Simulation summary

DFT-PBE run on Pb2LaNbO6 in Pmm2, -3% uniaxial strain along [001] finished: electron effective mass m* = 0.41 mₑ